Calculated properties

| crystal | space group | theory | remark | result |
|---|---|---|---|---|
| vertical WSe2/HfNI heterostructure of monolayers | - | HSE06 with r²SCAN's spin-orbit shift | - | theoretical bandgap of HfNI 1.37 eV; theoretical bandgap of WSe2 1.72 eV |
| AgAlTe2(101)/BaCu2O2(101) | - | r²SCAN+rVV10 | - | work of separation 1.03 J m-2; shortest nearest-neighbour distance across the interface 1.70 Å; interface dipole barrier 1.79 eV |
| Pt2B(0001)/TiO2(110) [P42/mnm] | - | r²SCAN+rVV10 | this method failed a lab check: work of separation | work of separation 0.834 J m-2 |
| Nb3Sn(100)/NiSi(001) | - | r²SCAN+rVV10 | - | work of separation 3.93 J m-2; shortest nearest-neighbour distance across the interface 2.52 Å; ΔΦ (Nb3Sn relative to NiSi) -0.949 eV |
| C2/m MnPS3(001) on 4H SiC(0001)B, fit 2 | - | r²SCAN+rVV10 | - | work of separation 0.531 J m-2; shortest nearest-neighbour distance across the interface 2.37 Å; interface dipole barrier -0.756 eV |
| hexagonal Co3InSn2 | P6/mmm | DFT (PBEsol) | the magnetic order is undecided | net magnetization 0.1 Bohr magnetons per atom |
| Fm-3m Yb(100) on I41/a BaMoO4(112), fit 2 | - | r²SCAN+rVV10 | this method failed a lab check: work of separation | work of separation 1.59 J m-2 |
| orthorhombic Fe5Ni6Ge | Immm | r2SCAN meta-GGA | - | formation energy per atom -0.1 eV atom⁻¹ |
| vertical MoS2/PtTe2 heterostructure of monolayers | - | r²SCAN+rVV10 | - | Eb 16.0 meV/Å²; separation between the two sheets 3.57 Å; interfacial dipole step ΔV 0.0937 eV |
| Ibam SiSe2(110) on P4mm BaTiO3(100) | - | r²SCAN+rVV10 with HSE06 band edges | - | band offset VBM(SiSe2) − VBM(BaTiO3) 0.954 eV; band offset CBM(SiSe2) − CBM(BaTiO3) 0.326 eV |
| Dy2O3(110) on a cubic ZrO2(110) substrate | - | r²SCAN+rVV10 with HSE06 band edges | 4f levels left out | band offset VBM(Dy2O3) − VBM(ZrO2) -0.457 eV; band offset CBM(Dy2O3) − CBM(ZrO2) 0.0395 eV |
| vertical PtS2/HfNI heterostructure of monolayers | - | r²SCAN+rVV10 with HSE06 band edges | this method failed a lab check: barrier for holes | band offset VBM(HfNI) − VBM(PtS2) 1.62 eV |
| rhombohedral Al2O3(0001)/InAs(111)A | - | r²SCAN+rVV10 | - | work of separation 0.858 J m-2; shortest nearest-neighbour distance across the interface 2.36 Å; interface dipole barrier -0.532 eV |
| Fm-3m Co(111) on P-6m2 GaSe(0001) | - | r²SCAN+rVV10 with HSE06 band edges | this method failed a lab check: a barrier's change between two metals on one substrate | n-type SBH 0.516 eV; p-type SBH 1.26 eV |
| Pm-3m PrCd(100) on R-3m CdCl2(0001) | - | r²SCAN+rVV10 | - | shortest nearest-neighbour distance across the interface 2.80 Å; interface dipole barrier -1.24 eV |
| I4/mmm TiAl3(101) on R3m Sb2TeSe2(0001) | - | r²SCAN+rVV10 | - | shortest nearest-neighbour distance across the interface 2.55 Å |
| Fm-3m YP(100) on P21/c SrBiO3(010) | - | r²SCAN+rVV10 with HSE06 band edges | this method failed a lab check: a barrier's change between two metals on one substrate | n-type SBH -0.149 eV; p-type SBH 1.24 eV |
| P63/mmc Mg(0001) on P63/m Si3N4(10-10) | - | r²SCAN+rVV10 | - | shortest nearest-neighbour distance across the interface 2.05 Å; interface dipole barrier -1.45 eV |
| Na2S5(110)/CuInS2(110) | - | r²SCAN+rVV10 | - | work of separation 0.441 J m-2; shortest nearest-neighbour distance across the interface 2.27 Å; interface dipole barrier -1.38 eV |
| InPSb (Sb fraction 0.125)/ZnMgSe (Zn fraction 0.3125) heterostructure (substrate: InP(110)) | - | HSE06 + SOC | - | band offset VBM(InP0.875Sb0.125) − VBM(Zn0.3125Mg0.6875Se) 1.43 eV; theoretical bandgap of InP0.875Sb0.125 0.959 eV; theoretical bandgap of Zn0.3125Mg0.6875Se 2.97 eV |
| P6422 TaSi2(10-11) on Pbca ZnAs(100) | - | r²SCAN+rVV10 | this method failed a lab check: work of separation | work of separation 1.52 J m-2 |
| Pnma NiGe(001) on F-43m BN(100) | - | r²SCAN+rVV10 with HSE06 band edges | this method failed a lab check: a barrier's change between two metals on one substrate | n-type SBH 3.78 eV; p-type SBH 2.02 eV |
| Nb2O5(100) on an AgAlTe2(101) substrate | - | r²SCAN+rVV10 with HSE06 band edges | - | band offset VBM(Nb2O5) − VBM(AgAlTe2) -3.55 eV; band offset CBM(Nb2O5) − CBM(AgAlTe2) -1.40 eV |
| PbSe(100) on an AcCl3(11-20) substrate, coincidence cell 2 | - | r²SCAN+rVV10 with HSE06 band edges | - | band offset VBM(PbSe) − VBM(AcCl3) 4.06 eV; band offset CBM(PbSe) − CBM(AcCl3) -1.91 eV |